1. orthorhombic CaSc2S4 (calcium scandium sulfide) (Pnma): DFT-r2SCAN shortest Sc–S bond length 2.53 Å, shortest Ca–S bond length 2.91 Å
2. rhombohedral Ca3MgI8 (calcium magnesium iodide) (R-3m): r2SCAN+rVV10 shortest Mg–I bond length 2.97 Å, shortest Ca–I bond length 3.10 Å
3. rhombohedral GeSb6Te10 (R-3m): r2SCAN+rVV10 shortest Ge–Te bond length 2.98 Å, shortest Sb–Te bond length 2.99 Å
4. rhombohedral FeTi2(PO4)3 (R-3c): DFT-r2SCAN shortest P–O bond length 1.52 Å, shortest Ti–O bond length 1.91 Å, shortest Fe–O bond length 2.18 Å
5. pyrite-type iridium oxide: DFT-r2SCAN shortest Ir–O bond length 2.00 Å
6. PtVTe5 (Cmcm): r2SCAN+rVV10 shortest Pt–Te bond length 2.67 Å, shortest V–Te bond length 2.75 Å
7. orthorhombic CH3N5OZn (Pbcm): r2SCAN+rVV10 shortest O–H bond length 0.96 Å, shortest N–H bond length 1.01 Å, distance between nearest nitrogen atoms 1.28 Å, shortest C–N bond length 1.33 Å, shortest Zn–O bond length 1.92 Å
8. La4As3 (R-3m): r2SCAN+rVV10 shortest La–As bond length 2.98 Å
9. orthorhombic AlTi2O5 (aluminum titanium oxide) (Cmcm): DFT-r2SCAN shortest Al–O bond length 1.84 Å, shortest Ti–O bond length 1.87 Å
10. rhombohedral ordered ZnSe0.5S0.5 (R3m): DFT-r2SCAN shortest Zn–S bond length 2.33 Å, shortest Zn–Se bond length 2.42 Å
11. tetragonal LaRu2As2 (lanthanum ruthenium arsenide) (I4/mmm): DFT-r2SCAN shortest Ru–As bond length 2.42 Å, shortest La–As bond length 3.32 Å
12. monoclinic ScSbSe3 (P2_1/m): r2SCAN+rVV10 shortest Sb–Se bond length 2.64 Å, shortest Sc–Se bond length 2.70 Å
13. zinc-blende ZnSe (F-43m): DFT-r2SCAN shortest Zn–Se bond length 2.45 Å
14. monoclinic CuBSeS (Cc): DFT-r2SCAN shortest B–S bond length 1.95 Å, shortest B–Se bond length 2.08 Å, shortest Cu–S bond length 2.26 Å
15. Ba2IrCu (R3m): r2SCAN+rVV10 shortest Ir–Cu bond length 2.52 Å, shortest Ba–Cu bond length 3.23 Å, shortest Ba–Ir bond length 3.23 Å
16. orthorhombic Ca2Ni intermetallic (Pnma): r2SCAN+rVV10 distance between nearest nickel atoms 2.32 Å, shortest Ca–Ni bond length 2.85 Å